Simulation summary

We ran transition-state theory on r²SCAN+rVV10 on bis(tert-butylimido)bis(dimethylamido)molybdenum adsorbed on a full inhibitor layer of butylphosphonic acid (bound by BuPO3H2 + OH* → PC4H10O3* + H2O; 3.4 per nm²) on a-SiO2 with a surface OH coverage of 4.1 per nm² (1.45 nm² cell) (remark: not checked against measurements; one patch of a glass that a learned potential made; the slab has a lower form; with estimated vibrations) and found that its Ea(molecular desorption, 250 °C) in the Arrhenius rate law is 0.83 eV, its lg(A/s⁻¹) for desorption of the undissociated molecule, T = 250 °C is 19.7, its log10 of the molecular desorption rate constant in s⁻¹ at 150 °C is 9.8, its log10 of the molecular desorption rate constant in s⁻¹ at 250 °C is 11.7 and its log10 of the molecular desorption rate constant in s⁻¹ at 350 °C is 13.0.
When bis(acetylacetonato)dioxomolybdenum adsorbed on β-Si3N4(0001) surface terminated with 6.0 OH nm⁻² and 6.0 NH nm⁻² (1.50 nm² cell) is calculated with transition-state theory on HSE06-D3(BJ)//r²SCAN+rVV10 (remark: not checked against measurements; the slab has a lower form), the Ea(molecular desorption, 250 °C) in the Arrhenius rate law is 1.38 eV, the log10 of the molecular desorption rate constant in s⁻¹ at 150 °C is 3.1, the log10 of the molecular desorption rate constant in s⁻¹ at 250 °C is 6.2, the log10 of the molecular desorption rate constant in s⁻¹ at 350 °C is 8.4 and the log10 of the molecular desorption rate constant in s⁻¹ at 450 °C is 9.9.
When HfCl4 adsorbed on a full inhibitor layer of ethanethiol (bound by EtSH + OH* → C2H5S* + H2O; 3.3 per nm²) on a-HfO2 with a surface OH coverage of 6.7 per nm² (1.19 nm² cell) is calculated with transition-state theory on optB88-vdW//r²SCAN+rVV10 (remark: not checked against measurements; one patch of a glass that a learned potential made; with estimated vibrations), the Ea(molecular desorption, 250 °C) in the Arrhenius rate law is 1.36 eV, the log10 of the molecular desorption rate constant in s⁻¹ at 150 °C is 2.0, the log10 of the molecular desorption rate constant in s⁻¹ at 250 °C is 5.1 and the log10 of the molecular desorption rate constant in s⁻¹ at 350 °C is 7.2.
We ran transition-state theory on optB88-vdW//r²SCAN+rVV10 on SiH4 adsorbed on a-Al2O3 with a surface OH coverage of 7.2 per nm² (1.11 nm² cell) (remark: not checked against measurements; includes a surface proton's move; one patch of a glass that a learned potential made; the slab has a lower form) and found that its Ea(molecular desorption, 250 °C) in the Arrhenius rate law is 0.35 eV, its log10 of the molecular desorption rate constant in s⁻¹ at 150 °C is 10.5, its log10 of the molecular desorption rate constant in s⁻¹ at 250 °C is 11.3, its log10 of the molecular desorption rate constant in s⁻¹ at 350 °C is 11.8 and its log10 of the molecular desorption rate constant in s⁻¹ at 450 °C is 12.2.
When bis(cyclopentadienyl)dimethylhafnium adsorbed on a full inhibitor layer of aniline (bound by aniline → C6H6N* + ½ H2; 2.0 per nm²) on W (110), bare (1.48 nm² cell) is calculated with transition-state theory on optB88-vdW//r²SCAN+rVV10 (remark: not checked against measurements; with estimated vibrations), the Ea(molecular desorption, 250 °C) in the Arrhenius rate law is 0.91 eV, the log10 of the molecular desorption rate constant in s⁻¹ at 150 °C is 6.9, the log10 of the molecular desorption rate constant in s⁻¹ at 250 °C is 9.0 and the log10 of the molecular desorption rate constant in s⁻¹ at 350 °C is 10.4.
We ran transition-state theory on r²SCAN+rVV10 on bis(ethylcyclopentadienyl)ruthenium adsorbed on a full inhibitor layer of methanethiol (bound by MeSH → CH3S* + ½ H2; 6.3 per nm²) on Ru (0001), bare (1.57 nm² cell) (remark: not checked against measurements; with estimated vibrations) and found that its Ea(molecular desorption, 250 °C) in the Arrhenius rate law is 0.57 eV, its lg(A/s⁻¹) for desorption of the undissociated molecule, T = 250 °C is 18.2, its log10 of the molecular desorption rate constant in s⁻¹ at 150 °C is 11.5 and its log10 of the molecular desorption rate constant in s⁻¹ at 250 °C is 12.8.